DFT results

CaGa2S2Te2 [C2, monoclinic] was studied in r²SCAN, where its directional harmonic mean hole mass ⟨1/mh*⟩⁻¹ equals 0.512 m0.
MgSiPSb [I212121, orthorhombic] was studied in HSE (remark: without LO-TO splitting), where its ω_max(Γ) equals 449 cm⁻¹.
TiMoN2 (titanium molybdenum nitride) [P-6, hexagonal] (at the lattice parameters of ZrMoN2) was studied in PBEsol+DMFT, where its largest long-lived d-shell local moment in the paramagnetic state equals 0.130 μ_B, its maximum short-time (τ = 0) d-shell moment equals 1.762 μ_B and its QP mass enhancement equals 1.153.
Within PET-OMAD-S+D3(BJ) (machine-learned potential), B4PAsSb2 [R3m] (-1% uniaxial strain along [11-20]) (remark: without LO-TO splitting) is found to have an ω_max(Γ) of 778 cm⁻¹.
WOCl4 (tungsten tetrachloride oxide) [I4, tetragonal] (-0.5% (001) biaxial strain) was studied in r2SCAN+rVV10 (remark: without LO-TO splitting), where its ω_max(Γ) equals 822 cm⁻¹.
Within evGW0@r2SCAN, InGa3P3As [R3m, rhombohedral] is found to have a computed minimum direct band gap of 1.309 eV.
Within GGA-PBEsol, K2HgSnTe4 (potassium mercury tin telluride) [I-42m, tetragonal] is found to have a mean atomic volume of 33.1 Å3/atom.
Within PET-OMat-S (machine-learned potential), Pd5Mg intermetallic [Cmmm, orthorhombic] is found to have a B0 of 138 GPa.
Within PET-OMat-S (machine-learned potential), Sn4Ge2Si3C3 [Cm, monoclinic] is found to have a formation energy per atom of 0.63 eV/atom.
SiH4 (silicon tetrahydride) [C2/c, monoclinic] (under 8 GPa pressure) was studied in r2SCAN+rVV10, where its mean atomic volume equals 7.9 Å3/atom.
Ti6Ga2O [Fm-3m] was studied in GGA-PBEsol, where its mean atomic volume equals 14.4 Å3/atom.
Within ωB97X, B4 magnesium selenide is found to have a computed minimum direct band gap of 8.034 eV. In the lab, MgSe (zinc blende, F-43m) shows a band gap of 4.05 eV (300 K).